Q: What does r²SCAN give for GaTaO₄ (C2/m, No. 12) (calculated at 300 K)?
A: The 3rd-order/2nd-order force ratio in percent for thermal displacements with classical statistics is 13, the percentage contribution of four-phonon processes to the scattering of heat-carrying phonons is 6 and the 100 × κC/(κP + κC) is 5.

Q: What does r2SCAN+rVV10 give for MgInGaSe₄ (I4̄, No. 82) (calculated at 300 K)?
A: The 3rd-order/2nd-order force ratio in percent for thermal displacements with classical statistics is 19, the percentage contribution of four-phonon processes to the scattering of heat-carrying phonons is 8 and the 100 × κC/(κP + κC) is 1.

Task: estimate the r²SCAN result for L12 VPd₃ (calculated at 600 K).
Answer: 3rd-order/2nd-order force ratio in percent for thermal displacements with classical statistics 24, percentage contribution of four-phonon processes to the scattering of heat-carrying phonons 15 and 100 × κC/(κP + κC) 10

Task: estimate the r²SCAN result for Al₂(Se₂O₅)(SeO₃)₂ (Pc, No. 7) (calculated at 300 K).
Answer: 3rd-order/2nd-order force ratio in percent for thermal displacements with classical statistics 14, percentage contribution of four-phonon processes to the scattering of heat-carrying phonons 8 and 100 × κC/(κP + κC) 14

Q: What does r²SCAN give for Pb₂TeO₅ (C2/c, No. 15) (calculated at 300 K)?
A: The 3rd-order/2nd-order force ratio in percent for thermal displacements with classical statistics is 15, the percentage contribution of four-phonon processes to the scattering of heat-carrying phonons is 17 and the 100 × κC/(κP + κC) is 26.

Q: What does r²SCAN give for Na₂PtS₂ (Cmc2₁, No. 36) (calculated at 300 K)?
A: The 3rd-order/2nd-order force ratio in percent for thermal displacements with classical statistics is 21, the percentage contribution of four-phonon processes to the scattering of heat-carrying phonons is 15 and the 100 × κC/(κP + κC) is 6.

Q: What does r²SCAN give for smithsonite (ZnCO₃) (R3̄c, No. 167) (calculated at 300 K)?
A: The 3rd-order/2nd-order force ratio in percent for thermal displacements with classical statistics is 13, the percentage contribution of four-phonon processes to the scattering of heat-carrying phonons is 8 and the 100 × κC/(κP + κC) is 7.

Q: What does r²SCAN give for Sc₂S₃ (R3̄, No. 148) (calculated at 300 K)?
A: The 3rd-order/2nd-order force ratio in percent for thermal displacements with classical statistics is 18, the percentage contribution of four-phonon processes to the scattering of heat-carrying phonons is 4 and the 100 × κC/(κP + κC) is 4.